{"formula": "rutile SnO2", "sg": "P42/mnm", "case": "N on O's site next to Zn on Sn's site, charge +2, C1 symmetry, atom: the defect's N, with 2 O and 1 Zn as neighbours", "xc": "r2SCAN meta-GGA", "Einstein frequency along the stiffest axis (all other atoms fixed) [cm⁻¹]": 818, "Einstein wavenumber along the intermediate principal axis (all other atoms fixed) [cm⁻¹]": 666, "Einstein wavenumber along the softest principal axis (all other atoms fixed) [cm⁻¹]": 343}